crystal, case, method, remark, "log10 of the net rate per site in s⁻¹, ignoring competing reactions (250 °C)", "log10 of the net rate per site in s⁻¹, ignoring competing reactions (400 °C)", "log10 of the net rate per site in s⁻¹, ignoring competing reactions (550 °C)"
a-SiO₂ (4.1 OH/nm²), "reaction O-[C6H12BO2]* + MoO2Cl2 → O-MoOCl2(O[C6H12BO2])* at a full inhibitor layer of pinacolborane (bound by HBpin + H* → BC6H12O2* + H2; 2.8 per nm²), 10 Pa gas pressure, 1.45 nm² cell", transition-state theory on rev-vdW-DF2//r2SCAN+rVV10, "not checked against measurements; an unconfirmed saddle; one patch of a glass that a learned potential made; the product can fall back, so it assumes a further step that takes 1 s; the reference layer relaxed to a lower form; the slab has a lower form; with estimated vibrations", -14.3, -14.1, -14.0